We ran rev-vdW-DF2 on HCOO(ads) on Ir(211) (cell cross-section 1.09 nm^2) and found that its work function at a coverage of 8.2 per nm² is 4.97 eV, its average Bader charge per adsorbate at a coverage of 8.2 nm⁻² is -0.48 e, its work function at a coverage of 9.1 per nm² is 4.78 eV, its average Bader charge per adsorbate at a coverage of 9.1 nm⁻² is -0.48 e, its work function at a coverage of 11.0 per nm² is 6.56 eV and its average Bader charge per adsorbate at a coverage of 11.0 nm⁻² is -0.45 e.

When an O atom (bonded to 2 Ga and 1 Zn; 3.98 Å from the defect) at an O vacancy holding two H (charge +2; as one H on metal and a hydroxyl; the missing O was bonded to 2 In, 1 Ga and 1 Zn; nearest metals Ga at 1.7 Å, Zn at 2.2 Å, In at 2.3 Å, In at 2.3 Å and In at 3.7 Å) in amorphous InGaZnO4 (cooled at 270 K/ps) is calculated with r2SCAN (remark: not checked against measurements; a learned potential made the glass; without the cell's charged background, about 0.2 eV higher per unit of positive charge; with the core hole its sign may differ), the initial-state oxygen 1s core-electron binding energy minus its mean value in the film without defects is 0.34 eV and the change in the atom's initial-state O 1s binding energy on introducing the defect is 0.14 eV.

We ran HSE06 on r2SCAN geometries on the 36 Ga atoms in a-Ga-Zn-O (cation ratio Ga:Zn = 1:1) (quenched structure 1, no defects) (remark: such values missed their lab check; a learned potential made the glass) and found that its site-averaged absolute value of C_Q for ⁷¹Ga (all Ga sites) is 16.5 MHz, its average absolute ⁷¹Ga NQCC (C_Q) across the 30 sites bonded to 4 O atoms is 16.6 MHz and its average absolute ⁷¹Ga NQCC (C_Q) across the 6 sites bonded to 5 O atoms is 15.7 MHz.

We ran r2SCAN+rVV10 on lanthanum-doped wurtzite Al0.75Sc0.25N (12.5% of cation sites) (stress-free, single Al30Sc12La6N48 special quasirandom structure, lowest-barrier path found without constraints for polarization reversal in 48 formula units) and found that its cell volume per cation at the saddle point is 25.05 Å^3, its transition-state c/a ratio is 1.534 and its calculated bandgap energy (at the transition state) is 2.77 eV.

We ran ωB97M-V//ωB97X-D3(BJ) on the gas-phase dissociation BH2(CF3) → BH2 + CF3 (remark: not checked against measurements) and found that its bond dissociation energy D_0 is 4.50 eV.

When the aqueous cleavage of the Si-O bond of Si(OH)3-OAl(OH)3⁻ (a cluster model of a silicate of Al) by H3PO4 (3 further explicit waters, etchant at 1 mol/L, associative path) is calculated with ωB97M-V/SMD//B3LYP-D4 (remark: this method missed its lab check; includes the metal's uptake of water; the metal may hold too few waters; forms with a further bridge, which can be much lower, were left out), the relative Gibbs energy of the pre-reactive complex (25 °C, separated reactants as zero) is -18.3 kJ mol⁻¹, the relative Gibbs energy of TS1 (Si-O formation, 25 °C, separated reactants taken as zero) is 50.6 kJ mol⁻¹, the relative Gibbs energy of intermediate 1 (adduct, 25 °C, separated reactants = 0) is 38.2 kJ mol⁻¹, the ΔG of TS2 vs. separated reactants (H transfer, 25 °C) is 48.4 kJ mol⁻¹, the ΔG of the second intermediate vs. separated reactants (adduct, 25 °C) is 41.6 kJ mol⁻¹ and the ΔG(separated reactants → Si-O cleavage TS3) at 25 °C is 53.3 kJ mol⁻¹.

When a free-standing 1.64 nm diameter [100] nanowire of CoSi2 [Fm-3m] (90 atoms per repeat, as Co30Si60) is calculated with RPBE on rescaled r2SCAN geometries (remark: this method missed its lab check on elements' work functions; partly reconstructed from the ideal cut), the work function Φ is 4.49 eV.

When the reaction Ru(PhEt)(chd)* + O* → Ru(PhEt)* + cyclo[CH(O)CH2CH2CHCHCH]* on Ru(10-15) (PhEt: ethylbenzene, chd: 1,3-cyclohexadiene) is calculated with harmonic transition-state theory on RPBE//rev-vdW-DF2 (remark: a bond is so stretched that an adsorbate may be little more than its pieces; the barrier may be far too high, as the path may not begin at the reactant's lowest pose; the path may not begin at the reactant's pose; DFT didn't follow the whole path), the log10 of the forward reaction rate per site in s⁻¹ at unit coverages and 200 °C is -23.3, the log10 of the forward reaction rate per site in s⁻¹ at unit coverages and 300 °C is -17.0 and the log10 of the forward reaction rate per site in s⁻¹ at unit coverages and 400 °C is -12.5.

We ran r2SCAN on the boundary of a (41-51) twin in WC (structure type WC) (remark: not checked against measurements) and found that its separation energy is 4.39 J m⁻².

When the reaction AlF2I* → AlFI* + F* on Al/Ni-terminated NiAl(110) is calculated with harmonic transition-state theory on r2SCAN+rVV10//rev-vdW-DF2 (remark: the same calculation in rev-vdW-DF2 missed its lab check on barriers; a bond is so stretched that an adsorbate may be little more than its pieces), the log10(k1/s⁻¹), forward step, T = 200 °C is 2.6, the log10(k1/s⁻¹), forward step, T = 300 °C is 4.3 and the log10(k1/s⁻¹), forward step, T = 400 °C is 5.5.

We ran B2GP-PLYP-D3(BJ)//ωB97X-D3(BJ) on gas-phase BHFCl fragmenting into BHCl and atomic fluorine (remark: not checked against measurements) and found that its bond dissociation energy D_0 is 7.16 eV.

When gaseous Si(iPr)F3 (name: trifluoro(isopropyl)silane) is calculated with r2SCAN-D4//ωB97X-D3(BJ) (remark: not checked against measurements), the vertical ionization energy is 10.89 eV and the ionization energy (adiabatic) is 9.88 eV.